{"formula": "Cd1 F6 Mg2", "sg": "P3̄1m", "xc": "PBEsol", "shear modulus G [GPa]": 36, "Young modulus [GPa]": 94}
{"formula": "Bi1 Hf2 Lu1 Pt3 Sn2", "sg": "Imm2", "xc": "r2SCAN", "shear modulus G [GPa]": 63, "Young modulus [GPa]": 163}
{"formula": "Heusler Fe₂VAl", "xc": "r2SCAN", "shear modulus G [GPa]": 164, "Young modulus [GPa]": 401}
{"formula": "orthopyroxene-type MnGeO₃", "xc": "r2SCAN+U", "shear modulus G [GPa]": 46, "Young modulus [GPa]": 119}
{"formula": "InTe", "sg": "P63/mmc", "xc": "r2SCAN+rVV10", "shear modulus G [GPa]": 14, "Young modulus [GPa]": 34}
{"formula": "Be1 Bi7 Ni1 Pd15", "sg": "P1", "xc": "r2SCAN", "shear modulus G [GPa]": 22, "Young modulus [GPa]": 62}
{"formula": "F2 La2 P1", "sg": "P3̄m1", "xc": "r2SCAN", "shear modulus G [GPa]": 42, "Young modulus [GPa]": 108}
{"formula": "C7 Y4", "sg": "P2₁/c", "xc": "r2SCAN+rVV10", "shear modulus G [GPa]": 69, "Young modulus [GPa]": 174}